Calculations on TiMnSi2 in Pbam, No. 55 with r2SCAN yield an avg. Bader vol. (Ti) of 9.9 Å3, an avg. Bader vol. (Mn) of 11.6 Å3 and an avg. Bader vol. (Si) of 15.6 Å3.
Calculations on Sc5MgRh4 in P4/mmm, No. 123 with r2SCAN (remark: metallic, and in good metals electrons carry most of the heat) yield a K/G of 2.14, a speed of sound (longitudinal) of 5.22 km/s, a transverse speed of sound of 2.80 km/s, an average elastic wave velocity v_m of 3.13 km/s, a Debye temperature of 356 K and a minimum phonon thermal conductivity of 0.88 W/(m K).
Calculations on ZnGa2Te3Se in P1, No. 1 with r²SCAN+rVV10 yield an electron DOS effective mass of 0.23 m_0, a CB effective density of states at 300 K of 2.7e+18 cm⁻³, an energy of the next conduction band above the lowest one of 0.56 eV, an effective mass of a hole (m*_h) of 0.48 m_0, a hole density-of-states effective mass of 1.0 m_0 and an effective density of states in the valence band at 300 K of 2.6e+19 cm⁻³.
Calculations on CaMgPtSn in Cmc21, No. 36 with r2SCAN yield a bulk elastic modulus of 69 GPa.
With r2SCAN, we obtain for TaNb2C2 in R-3m, No. 166 a Ta 5d orbital occupancy per atom of 3.7, a Nb 4d orbital occupancy per atom of 4.0, a niobium 4d band centre (filled states only, Fermi level at zero) of -3.08 eV, a C 2p orbital occupancy per atom of 3.3 and a carbon 2p band centre (filled states only, Fermi level at zero) of -4.90 eV.
With r2SCAN, we obtain for Sr6La4Zn3Ru2O20 in P1, No. 1 an avg. Bader vol. (Sr) of 16.6 Å3, an avg. Bader vol. (La) of 18.4 Å3, an avg. Bader vol. (Zn) of 8.0 Å3, an avg. Bader vol. (Ru) of 9.4 Å3 and an avg. Bader vol. (O) of 13.5 Å3.
With r2SCAN, we obtain for BaMg4In8 in I4/mmm an unscreened Drude ħω_p of 5.87 eV, a lowest unscreened intraband plasma energy over electric-field directions of 5.81 eV, a lowest plasmon frequency of 10.93 eV, a plasmonic figure of merit −ε′/ε″ at 633 nm of 0.72, a fraction of incident sunlight absorbed by an opaque specimen of 22 % and a T_vis of a 10 nm film of 15 %.
With r²SCAN+rVV10, we obtain for SrCuInTe3 in P21/m, No. 11 an electron DOS effective mass of 0.47 m_0, a CB effective density of states at 300 K of 8.1e+18 cm⁻³, an energy of the next conduction band above the lowest one of 0.61 eV, an effective mass of a hole (m*_h) of 0.61 m_0, a hole density-of-states effective mass of 2.7 m_0 and an effective density of states in the valence band at 300 K of 1.1e+20 cm⁻³.
With r2SCAN, we obtain for Sc3Rh5Pd2P2 in I4/mmm, No. 139 a reflectance dip wavelength of 460 nm and a R at the reflectance dip of 51 %.
With r2SCAN, we obtain for LaSc2Co9 in R-3m a ρλ product along the least favorable axis of 18.0 ×10⁻¹⁶ Ω m² and a transport spin polarization P_t of 54 %.
With r2SCAN, we obtain for AuZn8Ga2 in C2/m, No. 12 a ρ_calc of 8.06 g/cm3.
Calculations on ScZr4Pd5 in P4/mmm with r2SCAN yield an avg. Bader vol. (Sc) of 10.7 Å3, an avg. Bader vol. (Zr) of 14.7 Å3 and an avg. Bader vol. (Pd) of 22.9 Å3.
Calculations on ScTi2AlC in P4/mmm with r2SCAN yield a Sc 3d orbital occupancy per atom of 1.9, a scandium 3d band centre (filled states only, Fermi level at zero) of -2.30 eV, a Ti 3d orbital occupancy per atom of 2.8, a titanium 3d band centre (filled states only, Fermi level at zero) of -2.01 eV, an Al 3p orbital occupancy per atom of 2.7 and an aluminum 3p band centre (filled states only, Fermi level at zero) of -2.11 eV.
With r2SCAN, we obtain for Pt9ZnAl2 in P4/mmm, No. 123 a shear modulus G of 90.9 GPa, an E of 243 GPa, a Poisson coefficient of 0.33, a ρ_calc of 17.6 g/cm3, a hydrostatic bulk modulus of 243 GPa and an A^U of 0.42.
Calculations on Cs3GaS3 in C2/m, No. 12 with r²SCAN+rVV10 yield a C11 of 43.0 GPa, a C12 of 8.6 GPa, a C13 of 22.2 GPa, a C22 of 21.9 GPa, a C23 of 17.6 GPa and a C33 of 33.4 GPa.
With r2SCAN, we obtain for Y5PtAu2 in Pbam, No. 55 a reflectivity at 450 nm of 44 %, a reflectivity at 550 nm of 51 %, a reflectivity at 633 nm of 54 % and a reflectivity at 650 nm of 54 %.
With r2SCAN, we obtain for TiMo in Pmmn, No. 59 a nearest-neighbour bond length d(Ti–Mo) of 2.65 angstrom and a Mo–Mo nearest-neighbor distance of 2.66 angstrom.
Calculations on CsIBr6 in C2/m, No. 12 with r²SCAN+rVV10 yield a formation enthalpy of -0.53 eV atom⁻¹.
Calculations on Ba2MnSe3 in Pnma, No. 62 with r²SCAN+rVV10 yield an electron effective mass along b of 0.46 m_0, an electron m* (∥ a) of 0.68 m_0 and an electron effective mass along c of 0.82 m_0.
With r²SCAN+rVV10 shifted to the HSE06 gap, we obtain for C20H26CoF8N4O10 in P-1, No. 2 a static index of refraction (electronic only) of 1.51, an optical dielectric constant of 2.28, an index of refraction at 589 nm of 1.52, a birefringence Δn at long wavelengths of 0.099, a birefringence at 589 nm of 0.103 and an Abbe number (ν_d) of 72.
With r2SCAN, we obtain for CaAlSi in I41md, No. 109 an unscreened Drude ħω_p of 3.98 eV, a lowest unscreened intraband plasma energy over electric-field directions of 3.60 eV, a lowest plasmon frequency of 14.08 eV, a fraction of incident sunlight absorbed by an opaque specimen of 55 %, a T_vis of a 10 nm film of 37 % and a spectral width of the indefinite-permittivity range of 0.00 eV.
With r2SCAN, we obtain for the 155Gd Mössbauer spectrum of LaGdO2Cl2 in P4mm a Gd isomer shift relative to the SmPd3 source of 0.57 mm/s, a Gd quadrupole interaction eQV_zz of 6.37 mm/s, a gadolinium electric field gradient (V_zz) of 14.5 ×10²¹ V/m² and an asymmetry parameter η of the Gd EFG tensor of 0.00.
With r²SCAN+rVV10, we obtain for C8H24Br3N4O4Pd in C2, No. 5 a C11 of 37.8 GPa, a C12 of 9.2 GPa, a C13 of 11.9 GPa, a C22 of 56.3 GPa, a C23 of 14.0 GPa and a C33 of 29.4 GPa.
Calculations on Na3Pu2SbTe6 in C2/m, No. 12 with r²SCAN+rVV10 yield a nearest-neighbour bond length d(Sb–Te) of 3.08 angstrom, a nearest-neighbour bond length d(Pu–Te) of 3.14 angstrom and a nearest-neighbour bond length d(Na–Te) of 3.20 angstrom.